Calculated properties

DD-PBE0 on HSE06 geometries run on baddeleyite-type hafnium oxide, (Y_Hf + W_Hf) complex, charge 0, spin 1/2, about C1 symmetry, nucleus: Hf with 7 O at 2.04 to 2.33 Å, 3.42 Å from the atom with the most spin (remark: hardly checked against measurements for such a metal; the isotropic part lacks core polarization) finished: ¹⁷⁷Hf isotropic hyperfine parameter a_iso = 7.38 MHz, ¹⁷⁷Hf anisotropic hyperfine parameter b (A∥ = a + 2b) = 0.79 MHz